Within DFT-r2SCAN, TaIr<sub>2</sub>Zn (No. 139) is found to have an interband ε2 (0.5 eV) of 3.5, an interband ε2 (0.75 eV) of 4.7, an interband ε2 (1 eV) of 6.8, an interband ε2 (1.25 eV) of 10, an interband ε2 (1.5 eV) of 13 and an interband ε2 (2 eV) of 18.

Within DFT-r2SCAN, TiNiP<sub>2</sub> (No. 62) is found to have an interband ε2 (0.5 eV) of 65, an interband ε2 (0.75 eV) of 39, an interband ε2 (1 eV) of 30, an interband ε2 (1.25 eV) of 25, an interband ε2 (1.5 eV) of 24 and an interband ε2 (2 eV) of 18.

Within DFT-r2SCAN, RbCo<sub>2</sub>As<sub>2</sub> (No. 139) is found to have an interband ε2 (0.5 eV) of 9.0, an interband ε2 (0.75 eV) of 9.3, an interband ε2 (1 eV) of 9.2, an interband ε2 (1.25 eV) of 8.8, an interband ε2 (1.5 eV) of 16 and an interband ε2 (2 eV) of 14.

La2MgZn3Ge4 (P-4m2) was studied in DFT-r2SCAN, where its interband ε2 (0.5 eV) equals 46, its interband ε2 (0.75 eV) equals 33, its interband ε2 (1 eV) equals 21, its interband ε2 (1.25 eV) equals 25, its interband ε2 (1.5 eV) equals 25 and its interband ε2 (2 eV) equals 25.

Within DFT-r2SCAN, Ca<sub>3</sub>Al<sub>4</sub>Si<sub>2</sub> (No. 189) is found to have an interband ε2 (0.5 eV) of 27, an interband ε2 (0.75 eV) of 22, an interband ε2 (1 eV) of 16, an interband ε2 (1.25 eV) of 26, an interband ε2 (1.5 eV) of 29 and an interband ε2 (2 eV) of 27.

Ni<sub>4</sub>AlAs<sub>3</sub> (No. 187) was studied in DFT-r2SCAN, where its interband ε2 (0.5 eV) equals 78, its interband ε2 (0.75 eV) equals 44, its interband ε2 (1 eV) equals 30, its interband ε2 (1.25 eV) equals 21, its interband ε2 (1.5 eV) equals 19 and its interband ε2 (2 eV) equals 17.

Mg<sub>3</sub>Rh<sub>3</sub>Zn<sub>2</sub>B (No. 189) was studied in DFT-r2SCAN, where its interband ε2 (0.5 eV) equals 34, its interband ε2 (0.75 eV) equals 36, its interband ε2 (1 eV) equals 26, its interband ε2 (1.25 eV) equals 19, its interband ε2 (1.5 eV) equals 20 and its interband ε2 (2 eV) equals 19.

La<sub>2</sub>Rh<sub>2</sub>Ag (No. 127) was studied in DFT-r2SCAN, where its interband ε2 (3 eV) equals 12 and its interband ε2 (5 eV) equals 8.4.

Within DFT-r2SCAN, Sr<sub>2</sub>MgCu<sub>2</sub> (No. 71) is found to have an interband ε2 (0.5 eV) of 56, an interband ε2 (0.75 eV) of 48, an interband ε2 (1 eV) of 35, an interband ε2 (1.25 eV) of 25, an interband ε2 (1.5 eV) of 15 and an interband ε2 (2 eV) of 8.3.

ScNi4Al3 (R-3m) was studied in DFT-r2SCAN, where its interband ε2 (3 eV) equals 11 and its interband ε2 (5 eV) equals 9.9.

Within DFT-r2SCAN, CaEuPd<sub>4</sub>Tl<sub>2</sub> (No. 187) is found to have an interband ε2 (0.5 eV) of 106, an interband ε2 (0.75 eV) of 56, an interband ε2 (1 eV) of 29, an interband ε2 (1.25 eV) of 16, an interband ε2 (1.5 eV) of 11 and an interband ε2 (2 eV) of 9.4.

Within DFT-r2SCAN, Pd<sub>3</sub>Ag<sub>2</sub>S (No. 213) is found to have an interband ε2 (3 eV) of 12 and an interband ε2 (5 eV) of 7.5.